1. SrHfZrOs3PtAl2 [Pmmn]: PBEsol ρ 11.83 g/cm^3, signed distance to the hull of all other phases (positive above) 57 meV per atom, D(E_F) 0.42 per eV per atom
2. orthorhombic Pt3B [P2221]: r2SCAN enthalpy of formation -0.24 eV/atom
3. KTi4O3N2 [R-3m]: r2SCAN+rVV10 largest {hkl} Wulff area fraction 44 %, elongation of the Wulff shape 1, equilibrium crystal shape (ECS) sphericity Ψ 0.78, formation energy of a 5-nanometer particle -2.342 eV/atom
4. triclinic Nb2Mo2Co3NiSi4 [P1]: r2SCAN maximum magnetic moment on an individual atom 0.68 μ_B, saturation magnetization 0.00 T, magnitude of the spin polarization at the Fermi level 0.00 %, energy of the lowest non-ferromagnetic order relative to the ferromagnetic state -7 meV per magnetic atom
5. CsLiMg3(BF4)8 [P-1]: r2SCAN volume 15.7 A^3/atom
6. SiTe4O4F20 [I-4], (121) surface: r2SCAN+rVV10 E_surf 0.09 J/m²
7. rhombohedral NaLa3CdO6 [R-3c]: r2SCAN shear modulus 46 GPa, modulus of elasticity 121 GPa
8. Ba2LaC10O3 [Pmm2]: r2SCAN ρ 4.23 g/cm^3, signed distance to the hull of all other phases (positive above) 7 meV per atom, cohesive energy of the solid 6.91 eV/atom, D(E_F) 0.18 per eV per atom
9. BaIr4Sn2Sb10 [C2/m]: r2SCAN+rVV10 enthalpy of formation -0.53 eV/atom
10. tetragonal Na2Ca(O2)2 [I-42d]: HSE06 calculated band gap 4.26 eV
11. trigonal NiRu2Os7Cu6Zn2H2 [P3m1]: r2SCAN average surface energy of the equilibrium crystal shape 0.82 J/m², largest {hkl} Wulff area fraction 77 %, flatness of the crystal's equilibrium form 6.16, elongation of the Wulff shape 1, equilibrium crystal shape (ECS) sphericity Ψ 0.55, formation energy of a 5-nanometer particle 0.171 eV/atom
12. trigonal MnAlN2 [P3m1]: r2SCAN (remark: the magnetic order is undecided) magnetic moment per atom 0.00 Bohr magnetons per atom
13. trigonal Cu2InGaO4 [P-3m1]: r2SCANh volume 12.2 A^3/atom
14. trigonal Cs3K(TeO3)2 [P-3m1]: HSE06 calculated minimum direct energy gap 4.75 eV
15. monoclinic Ca2MgSc2HfO8 [P21/c]: r2SCAN enthalpy of formation -3.54 eV/atom
16. SrYSc2Si2S2 [Pmmn]: r2SCAN ρ 3.82 g/cm^3, signed distance to the hull of all other phases (positive above) 61 meV per atom, cohesive energy of the solid 5.22 eV/atom, D(E_F) 0.36 per eV per atom
17. cubic Y3BiO3 [Pm-3n]: r2SCAN magnetic moment per atom 0.00 Bohr magnetons per atom
18. tetragonal Co2AlSb [I4/mmm]: r2SCAN maximum magnetic moment on an individual atom 0.89 μ_B, saturation magnetization 0.00 T, magnitude of the spin polarization at the Fermi level 0.00 %, energy of the lowest non-ferromagnetic order relative to the ferromagnetic state -29 meV per magnetic atom
19. MgFe17Zn8 [P4/m]: r2SCAN enthalpy of formation 0.01 eV/atom
20. hexagonal Rb2Mo3Tc3Sb3Se3 [P-6]: r2SCAN+rVV10 shear modulus 18 GPa, modulus of elasticity 45 GPa
21. tetragonal Nb2SiBAs2 [P-4m2], (001) surface: r2SCAN E_surf 0.82 J/m²
22. YZr2N [Cmmm], interstitial He: r2SCAN (remark: in a cell of 12 atoms) E_bind (single He interstitial) -1.76 eV, ΔV_rel(He_i) 5.0 Å3
23. monoclinic Mg3(PO4)2 [P21/c], (120) surface: r2SCAN E_surf 0.76 J/m²
24. monoclinic Ba16Ag15Sb15PH [Cm]: HSEsol magnetic moment per atom 0.00 Bohr magnetons per atom
25. rhombohedral MgHf4Nb6Sn4C8 [R-3m]: r2SCAN enthalpy of formation -0.64 eV/atom
26. rhombohedral MgPt3 [R-3m], (0001) surface: r2SCAN+rVV10 E_surf 1.70 J/m²
27. Mo2N3 [P63/mcm]: r2SCAN enthalpy of formation -0.38 eV/atom
28. PtCuZnGa [F-43m]: r2SCAN+rVV10 volume 13.6 A^3/atom
29. Sc2WO6 [P321]: r2SCAN volume 11.7 A^3/atom
30. rhombohedral MgScTe2 [R-3m], H(i): r2SCAN ΔV_rel(H_i) 8.4 Å3, H-induced change in net cell magnetic moment (one atom added) 3.04 μ_B
31. ZnAl2S4 [Fd-3m]: r2SCAN enthalpy of formation -1.21 eV/atom
32. hexagonal W9Au3C8 [P-6m2]: r2SCAN volume 11.8 A^3/atom